Computed values

We ran r2SCAN on MnFe2 in Cmcm, orthorhombic (under biaxial strain of -1.2% in the (100) plane) and found that its calculated band gap is 0.0 eV. We ran vdW-DF3-opt2 on Sc4Au3In in R-3m, rhombohedral (P = 3 GPa) and found that its calculated band gap is 0.0 eV. When AgTlSe in Pnma, orthorhombic (biaxially strained by -2.4% in the (010) plane, cell otherwise fixed) is calculated with r2SCAN, the calculated band gap is 0.8 eV. We ran HSE06 on La2CN2O2 in P-3m1 and found that its calculated band gap is 5.1 eV.